Simulation summary

Formula, Symmetry, Case, Theory, Formation energy [eV atom⁻¹], experimental value
InScSb2, #7, -, r2SCAN+rVV10, -0.60, -
V2Ta4Sr6BaO21, #5, -, DFT-r2SCAN, -3.21, -
Rh2Mn2S5, #160, -, r2SCAN+rVV10, -0.80, -
HgBH3Te, P31, -, r2SCAN+rVV10, 0.01, -
Ta3N2, P-31m, -, DFT-r2SCAN, -1.11, -
SnCoMgCaS4, #11, -, DFT-r2SCAN, -1.17, -
BiY3O6, #166, -, r2SCAN+rVV10, -3.12, -
half-Heusler ZrNiGe, F-43m, -, DFT-r2SCAN, -0.85, -
TiK2As2, #72, -, DFT-r2SCAN, -0.83, -
Rh2ZnSiS6, #14, -, r2SCAN+rVV10, -0.64, -
Fe2Zn3GeS8, #7, -, DFT-HSE06, -0.68, -
half-Heusler BiNiY, #216, -, DFT-r2SCAN, -0.76, -
Ta3C, Immm, -, DFT-r2SCAN, -0.34, -
wolframite-type indium vanadate, -, -, r2SCANh, -2.23, -
LaCu3O2(CO3), P3m1, -, r2SCAN+rVV10, -1.55, -
RaAgSb, P63/mmc, -, r2SCAN+rVV10, -0.83, -
Cu2Mo2S5, P-3m1, -, r2SCAN+rVV10, -0.54, -
Zn3SnO5, Pbcm, -, r2SCAN+rVV10, -1.62, -
SnPO3Cl3, #2, -, DFT-r2SCAN, -1.69, -
Au2Ga2SiO4, Cm, no spin, DFT-r2SCAN, -1.65, -
CoWO6C, #7, -, r2SCAN+U+rVV10, -1.77, -
strontium carbide (SrC2), #12, -, DFT-r2SCAN, -0.14, "SrC2 (tetragonal, I4/mmm): formation enthalpy -84.5 kJ/mol (298 K)"
Pd17CoSi9, #38, -, DFT-r2SCAN, -0.64, -
BeAlVSiO8P, #143, -, r2SCAN+U, -2.81, -